| Crystal | System | Theory | Remark | Result |
|---|---|---|---|---|
| zinc-blende CSi | Ir_{Si} center, +1 charge state, 1 × 10²⁰ defects per cm³, excluding phonon scattering by free carriers | r²SCAN + T-matrix and Boltzmann transport | this method missed its lab check on dopants that give free carriers; the defect's scattering is probably a little low | mean phonon-defect scattering rate (2 THz) 4.8 ns⁻¹; mean phonon-defect scattering rate (3 THz) 160 ns⁻¹; mean phonon-defect scattering rate (4 THz) 450 ns⁻¹; mean phonon-defect scattering rate (6 THz) 63 ns⁻¹; mean phonon-defect scattering rate (8 THz) 64 ns⁻¹; mean phonon-defect scattering rate (12 THz) 79 ns⁻¹ |
| alpha-Ga2O3 | H_{i} center, +1 charge state, 1 × 10²⁰ defects per cm³, excluding phonon scattering by free carriers | r²SCAN + T-matrix and Boltzmann transport | this method missed its lab check on dopants that give free carriers; the defect's scattering is probably a little low | mean phonon-defect scattering rate (1.5 THz) 0.64 ns⁻¹; mean phonon-defect scattering rate (2 THz) 2.5 ns⁻¹; mean phonon-defect scattering rate (3 THz) 28 ns⁻¹; mean phonon-defect scattering rate (4 THz) 48 ns⁻¹; mean phonon-defect scattering rate (6 THz) 40 ns⁻¹; mean phonon-defect scattering rate (8 THz) 80 ns⁻¹ |